DFT results

When CHI3 (space group P63, hexagonal) (external pressure of 3 GPa) is calculated with DFT (LDA), the electron effective mass is 0.68 m₀.
When GaNi8Gd2Ge (space group Immm, orthorhombic) is calculated with DFT-HSE06, the magnetization M is 1.08 μB per atom.
We ran DFT-HSE06 on Al4Co3Ru (space group P4/mmm, tetragonal) and found that its electronic DOS in a window of about ±0.2 eV centered on the Fermi energy is 0.172 states/eV per atom.
We ran EV93 on SnCd3Se4 (space group I-42m, tetragonal) and found that its calculated direct band gap is 1.895 eV.
When Ti2Co3NiSiGe3 (space group P1) is calculated with DFT-HSE06, the calculated band gap is 0.00 eV.
We ran DFT-r2SCAN on TcAg2FCl5 (space group I4mm, tetragonal) and found that its electronic DOS in a window of about ±0.2 eV centered on the Fermi energy is 0.904 states/eV per atom.
We ran GFN1-xTB (tight binding) on Nb8Fe (space group Fmmm) and found that its min. optical phonon freq. at Γ (imag. as negative) is -46.07 cm^-1.
Measurements on KLiSO4 (P63) find a density of 2.393 g/cm³ (293 K). We ran DFT-PBEsol on KLiSO4 (space group I-4, tetragonal) and found that its ρ is 2.141 g/cc, its average nearest-neighbour interatomic distance is 1.726 angstrom, its lattice parameter a is 5.396 angstrom, its cell parameter along the c axis is 7.571 angstrom and its average distance from the K site to its 4 nearest neighbors is 2.721 angstrom.
We ran r2SCAN+D4 on C28H32HgO9 (space group C2, monoclinic) and found that its calculated direct band gap is 2.390 eV.
We ran DFT-PBEsol on Ti3Sn (space group Cmcm) and found that its electronic DOS in a window of about ±0.2 eV centered on the Fermi energy is 0.958 states/eV per atom.
We ran HSE06+D3 on C7H9NO2Se (space group P1, triclinic) (+2.4% [001] uniaxial strain) and found that its calculated direct band gap is 5.222 eV, its total energy per atom referenced to zero strain is 0.501 meV atom⁻¹ and its uniaxial stress (+ tensile, − compressive) is 0.654 GPa.
We ran DFT-r2SCAN on Ac2HfN2S2 (space group I4/mmm) (+3% uniaxial strain along [001], other dimensions held) and found that its electron effective mass is 0.42 m₀.